formula; symmetry; theory; result
AuYb4LiO8; Cmmm, no. 65; r²SCAN; "absolute value of the nuclear quadrupole coupling constant of gold 397 MHz; highest NQR transition frequency for Au 198 MHz"
Ir2Rh5Co; I4/mmm, no. 139; r²SCAN; "absolute value of the nuclear quadrupole coupling constant of iridium 6.17 MHz; highest NQR transition frequency for Ir 3.18 MHz"